| Compound | System | Method | Remark | Ru 3d5/2 chemical shift referenced to the substrate's own Ru 3d5/2 line [eV] | Initial-state contribution to the Ru 3d5/2 core-level shift relative to the substrate peak [eV] | Final-state contribution to the Ru 3d5/2 core-level shift relative to the substrate peak [eV] |
|---|---|---|---|---|---|---|
| bare RuAl (110) substrate | surface Ru atom (bonded to 6 Al and 4 Ru, and to S of the adsorbate; 0.1 Å above the adsorbate-free surface's top heavy atom; one of 2 alike) beside intact adsorbed H2S, adsorbate coverage of 1.00 per nm² | r²SCAN ΔSCF on r²SCAN+rVV10 geometries | its lab check passed, but had no case like this; at best metastable, as a reacted form is lower | 0.18 | 0.25 | -0.07 |